When Ge3TeSe2 in No. 156 (at 600 K) is calculated with r²SCAN+rVV10, the frequency below which heat is carried in 100 nm grains (50%) is 58 cm-1 and the frequency below which heat is carried in 100 nm grains (90%) is 126 cm-1.
We ran r²SCAN+U on BaV3O8 (barium vanadium oxide) in No. 2 and found that its nearest neighbours (V–O) is 1.66 Å and its nearest neighbours (Ba–O) is 2.91 Å.
When TiRhAs (titanium rhodium arsenide) in No. 62 is calculated with r2SCAN, the nearest neighbours (Rh–As) is 2.42 Å and the nearest neighbours (Ti–As) is 2.64 Å.
When PtSnS (platinum tin sulfide) in No. 29 (at 600 K) is calculated with r2SCAN, the lattice thermal conductivity within one 100 nm grain (a) is 4.0 W/(m K), the lattice thermal conductivity within one 100 nm grain (b) is 3.3 W/(m K) and the lattice thermal conductivity within one 100 nm grain (c) is 4.6 W/(m K).
When conduction electrons in Sn2P2S6 in No. 14 is calculated with HSE06 + spin-orbit coupling, the Seebeck coefficient at 300 K (doping 1e+18 per cm³) is -508 μV/K, the Seebeck coefficient at 300 K (doping 1e+19 per cm³) is -311 μV/K, the Seebeck coefficient at 300 K (doping 1e+20 per cm³) is -124 μV/K and the Seebeck coefficient at 300 K (doping 1e+21 per cm³) is -30 μV/K.
We ran r2SCAN on Na(C2H5O2N)(NO3) in No. 9 and found that its energy above hull is 343 meV/atom, its cohesive energy is 4.19 eV/atom and its density is 1.80 g/cm³.
We ran HSE06 + spin-orbit coupling on conduction electrons in BaScF5 (barium scandium fluoride) in No. 15 (remark: The electrons are so heavy that they may hop rather than move in bands, which the calculation assumes) and found that its Seebeck coefficient at 900 K (doping 1e+18 per cm³) is -851 μV/K, its Seebeck coefficient at 900 K (doping 1e+19 per cm³) is -653 μV/K, its Seebeck coefficient at 900 K (doping 1e+20 per cm³) is -454 μV/K and its Seebeck coefficient at 900 K (doping 1e+21 per cm³) is -254 μV/K.
When hexagonal close-packed Al (at 300 K) is calculated with r2SCAN, the cubic forces at classical thermal displacements percent of harmonic is 21, the four phonon percent of heat carrying phonons scattering is 12 and the tunnelling percent of conductivity is 1.
When KGa3 in I-4m2 is calculated with r2SCAN, the strongest infrared line is 149 cm-1, the strongest infrared line's intensity is 107 km/mol, the total infrared intensity is 331 km/mol and the highest polar longitudinal frequency is 285 cm-1.
We ran r2SCAN on SmPS in No. 62 (at 300 K) and found that its lattice thermal conductivity within one 100 nm grain (a) is 4.4 W/(m K), its lattice thermal conductivity within one 100 nm grain (b) is 5.8 W/(m K) and its lattice thermal conductivity within one 100 nm grain (c) is 1.9 W/(m K).
When Be4TeO7 in F-43m (at 300 K) is calculated with r2SCAN, the cubic forces at classical thermal displacements percent of harmonic is 13, the four phonon percent of heat carrying phonons scattering is 3 and the tunnelling percent of conductivity is 1.
When Ni2GaSbO6 in No. 146 is calculated with r²SCAN+U, the mean on site force constant (Ni) is 221 N/m, the mean on site force constant (Ga) is 238 N/m, the mean on site force constant (Sb) is 556 N/m and the mean on site force constant (O) is 231 N/m.
When Nb10Si6C in No. 162 is calculated with r2SCAN, the thermal expansion at 300 K (a) is 4.6 ppm/K, the thermal expansion at 300 K (b) is 4.6 ppm/K and the thermal expansion at 300 K (c) is 9.6 ppm/K.
We ran r²SCAN + spin-orbit coupling on valence-band holes in AgMg2InSe4 (silver magnesium indium selenide) in No. 121 and found that its highest power factor over relaxation time (with a coefficient of at least 100 microvolt per K, 300 K) is 14 ×10¹⁰ W/(m K² s).
When YAlO3 (yttrium aluminum oxide) in No. 26 is calculated with r2SCAN, the mean longitudinal polar phonon is 78 meV.
We ran r²SCAN + spin-orbit coupling on valence-band holes in KSb2 (potassium antimonide) in No. 12 (remark: The undoped crystal's own electrons and holes change the coefficient by 10 μV/K or more up to 10¹⁹ per cm³ at 600 K and up to 10²⁰ at 900 K, and the second set's often at heavier doping and lower temperature too. Those values, of which some even have their sign reversed, hang on the gap, and on giving electrons and holes the same relaxation time. r2SCAN usually makes a gap too narrow. HSE06 gives these bands a gap of 0.64 eV) and found that its Seebeck coefficient at 600 K (doping 1e+18 per cm³) is 70 μV/K, its Seebeck coefficient at 600 K (doping 1e+19 per cm³) is 448 μV/K, its Seebeck coefficient at 600 K (doping 1e+20 per cm³) is 273 μV/K and its Seebeck coefficient at 600 K (doping 1e+21 per cm³) is 80 μV/K.